{"compound": "BaBi4O6Br2", "space_group": "I4/mmm", "method": "BEEF-vdW", "N(E) within ~0.4 eV of EF [states/eV per atom]": 0.212}
{"compound": "Ru3RhPt2", "space_group": "P3m1", "method": "rMS-RPBEl", "N(E) within ~0.2 eV of EF [states/eV per atom]": 1.068}